monoclinic HfO2(001) on amorphous SiO2, Hf atom (bonded to 6 O at 2.04 to 2.17 Å; 2.1 Å from the defect's centre; 1.6 Å into the monoclinic HfO2 from the interface) at an O vacancy (charge +2; 0.7 Å into the monoclinic HfO2 from the interface) in a stack
functional: HSE06 ΔSCF
remark: atoms' shifts narrowly missed their lab check; one small model of the interface; the frozen core made Hf's shifts 21% too large in test molecules
core-level Hf 4f binding-energy shift (relative to the same atom without the defect): 1.25 eV

InAl3P4 [P-43m], Cr on Al's site, an ordered alloy
functional: HSE
remark: this method missed its lab check
highest stable charge: 1 e

cuprite cuprous oxide, Ni$_{i}$ migration, path: the lowest for long-range travel, charge +1
functional: r²SCAN
remark: a rival form or path lies close; a doubtful electronic state; not checked against measurements
migration volume (positive if pressure raises the barrier): -5.8 Å³

CH$_{3}$CH(CH$_{3}$)OH on Ru(0001) with 1.3 cod nm⁻² preadsorbed, 1.59 nm² cell, cod: 1,5-cyclooctadiene
functional: rev-vdW-DF2
shortest bond from adsorbate O to surface Ru: 2.34 Å
longest C-C bond length within the adsorbate: 1.52 Å
C-O bond length within the adsorbate: 1.46 Å